First-principles data

When sodium azide (space group R3̄m) (initial space group R3̄m) is calculated with hybrid DFT (HSE06), the calculated direct band gap is 5.897 eV.

We ran B1WC on Ag₂HgGeTe₄ (space group I4̄) and found that its calculated direct band gap is 0.507 eV.

When NaLi₂BN₂ (space group I4/mmm) is calculated with r2SCAN+D3(BJ), the calculated direct band gap is 3.293 eV.

We ran r2SCAN+D4 on BaSrO4 (space group Cmmm) (+1% biaxial strain in the (100) plane) and found that its calculated direct band gap is 3.087 eV.